Simulation summary

Q: What does r2SCAN+U give for BaFe₂O₃ [Immm]?
A: The formation energy from the elements is -1.95 eV per atom.

Q: What does r2SCAN+rVV10 give for diamond-cubic Ge [Fd-3m]?
A: The formation energy from the elements is 0.00 eV per atom.

Task: estimate the r²SCAN result for Cs₂ZnSn [Cmcm].
Answer: formation energy from the elements -0.26 eV per atom

Q: What does r2SCAN+D3 give for Zr₂Pt₂GaSb [Pmn2₁]?
A: The formation energy from the elements is -1.12 eV per atom.

Q: What does r2SCAN+rVV10 give for Ba₂PbSn₂S₅ [P1̄]?
A: The formation energy from the elements is -1.34 eV per atom.

Task: estimate the r²SCAN result for Ba₃Fe₂O₈ [C2/m].
Answer: formation energy from the elements -2.20 eV per atom

Q: What does r²SCAN give for BaRh₂Be₂ [I4/mmm]?
A: The formation energy from the elements is -0.19 eV per atom.

Q: What does r²SCAN give for CoFeF₇ [Imma]?
A: The formation energy from the elements is -2.16 eV per atom.

Task: estimate the r²SCAN result for Na₅Fe₃Ru₂O₁₀ [C2/m].
Answer: formation energy from the elements -1.58 eV per atom

Q: What does PBE give for ZnF2 [P3121]?
A: The formation energy from the elements is -2.21 eV per atom.
Experimentally, ZnF2 (P42/mnm) has a formation enthalpy of -764.4 kJ/mol (298 K, fluorine bomb calorimetry).

Q: What does r2SCAN+rVV10 give for K₂AgAsSe₄ [Fddd]?
A: The formation energy from the elements is -0.67 eV per atom.

Task: estimate the r²SCAN result for LiNdS₂ [Pm].
Answer: formation energy from the elements -1.99 eV per atom

Task: estimate the PBE result for Mn₃FeGe₄ [R3].
Answer: formation energy from the elements -0.09 eV per atom

Q: What does r²SCAN give for TiCl₂F [Immm]?
A: The formation energy from the elements is -2.54 eV per atom.

Q: What does r²SCAN give for fcc cesium?
A: The formation energy from the elements is 0.00 eV per atom.

Q: What does vdW-DF-cx give for lutetium oxyiodide (LuOI) [P4/nmm]?
A: The formation energy from the elements is -2.73 eV per atom.